1. sillimanite (Al2SiO5): r2SCAN electronic permittivity by r2SCAN 2.74
2. Ba16Sn7CS32 (P1): r2SCAN electronic permittivity by r2SCAN 4.98
3. Al10Ge2O19 (P1): r2SCAN electronic permittivity by r2SCAN 2.76
4. HeLu2Hf2O7 (Fd-3m): r2SCAN electronic permittivity by r2SCAN 4.22
5. stannite CuZn2InS4 (I-42m): r2SCAN electronic permittivity by r2SCAN 6.55
6. Cu2Al2SeS3 (C2): r2SCAN electronic permittivity by r2SCAN 6.23
7. CuCd2GaTe4 (I-42m): r2SCAN electronic permittivity by r2SCAN 9.55
8. selenium oxydifluoride (Pca21): r2SCAN electronic permittivity by r2SCAN 2.61
9. Cd2ZnS3 (Cc): r2SCAN electronic permittivity by r2SCAN 5.50
10. MgTeO4 (P2/c): r2SCAN electronic permittivity by r2SCAN 3.53
11. rhombohedral perovskite BiAlO3: r2SCAN electronic permittivity by r2SCAN 5.51
12. Sr2F5 (C2/m): r2SCAN electronic permittivity by r2SCAN 2.26